InGaZnO4 (No. 10), V_O–V_In center, Ga and Zn ordered in rows, charge 0, spin 1/2, on the In site with 6 O at a mean 2.19 Å and the O site with 3 In and 1 Zn at a mean 2.12 Å, about Cs symmetry, nucleus: O with 1 Zn at 2.02 Å and 2 In at 2.22 Å, with the most spin
functional: hybrid DFT (HSE06)
principal ¹⁷O hyperfine value (smallest in size): 81.7 MHz
principal ¹⁷O hyperfine value (middle in size): 82.9 MHz
principal ¹⁷O hyperfine value (largest in size): -316 MHz
core-polarization part of the isotropic ¹⁷O hyperfine coupling: 114 MHz

alpha-quartz SiO2 (No. 154), V_O center, charge +1, spin 1/2, about C1 symmetry, nucleus: O with 2 Si at 1.61 to 1.62 Å, 1.62 Å from the atom with the most spin, the 3rd highest in isotropic coupling's size of 3 such
functional: hybrid DFT (HSE06)
remark: this charge is never the stable one
principal ¹⁷O hyperfine value (smallest in size): -40.8 MHz
principal ¹⁷O hyperfine value (middle in size): -42.0 MHz
principal ¹⁷O hyperfine value (largest in size): -79.1 MHz
core-polarization part of the isotropic ¹⁷O hyperfine coupling: 9.17 MHz

3C-SiC, V_C–O_C center, 3C polytype, charge +1, spin 1/2, about Cs symmetry, nucleus: O with 3 Si at 1.84 to 1.85 Å, part of the defect, 3.72 Å from the atom with the most spin
functional: hybrid DFT (HSE06)
principal ¹⁷O hyperfine value (smallest in size): 4.25 MHz
principal ¹⁷O hyperfine value (middle in size): 4.28 MHz
principal ¹⁷O hyperfine value (largest in size): 5.02 MHz
core-polarization part of the isotropic ¹⁷O hyperfine coupling: -0.27 MHz

monoclinic ZrO2 (P21/c), C on O's site, charge -1, spin 1/2, on the O site with 4 Zr at a mean 2.21 Å, about C1 symmetry, nucleus: O with 4 Zr at 2.14 to 2.32 Å, 2.69 Å from the atom with the most spin
functional: hybrid DFT (HSE06)
remark: this charge is never the stable one
principal ¹⁷O hyperfine value (smallest in size): -11.6 MHz
principal ¹⁷O hyperfine value (middle in size): -11.8 MHz
principal ¹⁷O hyperfine value (largest in size): -27.5 MHz
core-polarization part of the isotropic ¹⁷O hyperfine coupling: 4.00 MHz

alpha-Al2O3, In_Al center, charge +1, spin 1/2, about C1 symmetry, nucleus: O with 4 Al at 1.89 to 2.10 Å, 2.39 Å from the atom with the most spin
functional: hybrid DFT (HSE06)
principal ¹⁷O hyperfine value (smallest in size): 19.3 MHz
principal ¹⁷O hyperfine value (middle in size): 19.5 MHz
principal ¹⁷O hyperfine value (largest in size): -154 MHz
core-polarization part of the isotropic ¹⁷O hyperfine coupling: 48.8 MHz

monoclinic HfO2 (P21/c), N on O's site, charge +2, spin 1/2, on the O site with 3 Hf at a mean 2.08 Å, about C1 symmetry, nucleus: O with 3 Hf at 2.05 to 2.11 Å, 2.71 Å from the atom with the most spin
functional: hybrid DFT (HSE06)
principal ¹⁷O hyperfine value (smallest in size): -3.92 MHz
principal ¹⁷O hyperfine value (middle in size): -3.99 MHz
principal ¹⁷O hyperfine value (largest in size): -18.4 MHz
core-polarization part of the isotropic ¹⁷O hyperfine coupling: 3.78 MHz

ZnO, Ru_Zn center, charge +3, spin 1/2, about Cs symmetry, nucleus: O with 1 Ru at 1.77 Å and 2 Zn at 2.17 Å, 1.77 Å from the atom with the most spin
functional: hybrid DFT (HSE06)
principal ¹⁷O hyperfine value (smallest in size): 13.3 MHz
principal ¹⁷O hyperfine value (middle in size): 16.3 MHz
principal ¹⁷O hyperfine value (largest in size): -68.4 MHz
core-polarization part of the isotropic ¹⁷O hyperfine coupling: 21.6 MHz

rutile (TiO2), V_O–Al_Ti center, charge 0, spin 1/2, about C1 symmetry, nucleus: O with 3 Ti at 1.86 to 2.00 Å, 2.0 Å from the atom with the most spin
functional: hybrid DFT (HSE06)
principal ¹⁷O hyperfine value (smallest in size): -0.14 MHz
principal ¹⁷O hyperfine value (middle in size): 10.3 MHz
principal ¹⁷O hyperfine value (largest in size): 14.6 MHz
core-polarization part of the isotropic ¹⁷O hyperfine coupling: -1.97 MHz

beta-Ga2O3 (No. 12), V_O–Mg_Ga center, charge 0, spin 1/2, on the O site with 3 Ga at a mean 1.91 Å and the Ga site with 6 O at a mean 2.00 Å, about C1 symmetry, nucleus: O with 3 Ga at 1.85 to 1.91 Å, 3.47 Å from the atom with the most spin
functional: hybrid DFT (HSE06)
remark: this charge is never the stable one
principal ¹⁷O hyperfine value (smallest in size): -14.5 MHz
principal ¹⁷O hyperfine value (middle in size): -14.6 MHz
principal ¹⁷O hyperfine value (largest in size): -20.8 MHz
core-polarization part of the isotropic ¹⁷O hyperfine coupling: 1.21 MHz

bixbyite In2O3 (No. 206), Co_In center, charge 0, spin 2, on the In site with 6 O at a mean 2.18 Å, about S6 symmetry, nucleus: O with 1 Co at 2.06 Å and 3 In at 2.16 to 2.23 Å, 2.06 Å from the atom with the most spin, mean of 6 alike
functional: hybrid DFT (HSE06)
principal ¹⁷O hyperfine value (smallest in size): -7.64 MHz
principal ¹⁷O hyperfine value (middle in size): -8.65 MHz
principal ¹⁷O hyperfine value (largest in size): -21.0 MHz
core-polarization part of the isotropic ¹⁷O hyperfine coupling: 3.90 MHz